Pt5Al [C2/m]; DFT-r2SCAN; ε$_2$ at 3 eV excluding the intraband (Drude) term: 12; ε$_2$ at 5 eV excluding the intraband (Drude) term: 6.1
Cu$_2$LaCa$_2$Ge$_2$ [R-3m]; r2SCAN+rVV10; ε$_2$ at 3 eV excluding the intraband (Drude) term: 6.7; ε$_2$ at 5 eV excluding the intraband (Drude) term: 6.6
SnCo$_4$Ti$_3$ [P4/mmm]; DFT-r2SCAN; ε$_2$ at 3 eV excluding the intraband (Drude) term: 24; ε$_2$ at 5 eV excluding the intraband (Drude) term: 9.7
Ti$_3$Zr$_3$SiAs$_2$ [P-62m]; DFT-r2SCAN; ε$_2$ at 3 eV excluding the intraband (Drude) term: 10; ε$_2$ at 5 eV excluding the intraband (Drude) term: 10
CaCuAuP [P4/nmm]; DFT-r2SCAN; ε$_2$ at 3 eV excluding the intraband (Drude) term: 8.0; ε$_2$ at 5 eV excluding the intraband (Drude) term: 6.2
ordered Hf$_{0.5}$Zr$_{0.5}$Bi$_2$ [I422]; r2SCAN+rVV10; ε$_2$ at 0.5 eV excluding the intraband (Drude) term: 41; ε$_2$ at 0.75 eV excluding the intraband (Drude) term: 40; ε$_2$ at 1 eV excluding the intraband (Drude) term: 33; ε$_2$ at 1.25 eV excluding the intraband (Drude) term: 35; ε$_2$ at 1.5 eV excluding the intraband (Drude) term: 29; ε$_2$ at 2 eV excluding the intraband (Drude) term: 31
Mo$_3$NaS$_3$ [P6$_3$/m]; DFT-r2SCAN; ε$_2$ at 0.5 eV excluding the intraband (Drude) term: 0.00; ε$_2$ at 0.75 eV excluding the intraband (Drude) term: 0.00; ε$_2$ at 1 eV excluding the intraband (Drude) term: 0.01; ε$_2$ at 1.25 eV excluding the intraband (Drude) term: 0.06; ε$_2$ at 1.5 eV excluding the intraband (Drude) term: 2.5; ε$_2$ at 2 eV excluding the intraband (Drude) term: 4.2
In$_4$As$_3$Se [I-42m]; r2SCAN+rVV10; ε$_2$ at 3 eV excluding the intraband (Drude) term: 8.4; ε$_2$ at 5 eV excluding the intraband (Drude) term: 9.9
Rh5Zn4Sn [P4/mmm]; DFT-r2SCAN; ε$_2$ at 3 eV excluding the intraband (Drude) term: 11; ε$_2$ at 5 eV excluding the intraband (Drude) term: 5.3
SnHf$_2$N MAX phase [P6$_3$/mmc]; DFT-r2SCAN; ε$_2$ at 3 eV excluding the intraband (Drude) term: 15; ε$_2$ at 5 eV excluding the intraband (Drude) term: 9.4
Mg14ZnGa [Amm2]; DFT-r2SCAN; ε$_2$ at 0.5 eV excluding the intraband (Drude) term: 170; ε$_2$ at 0.75 eV excluding the intraband (Drude) term: 132; ε$_2$ at 1 eV excluding the intraband (Drude) term: 77; ε$_2$ at 1.25 eV excluding the intraband (Drude) term: 54; ε$_2$ at 1.5 eV excluding the intraband (Drude) term: 31; ε$_2$ at 2 eV excluding the intraband (Drude) term: 11
Cu$_6$CaSb$_2$ [P4/mmm]; DFT-r2SCAN; ε$_2$ at 3 eV excluding the intraband (Drude) term: 11; ε$_2$ at 5 eV excluding the intraband (Drude) term: 6.1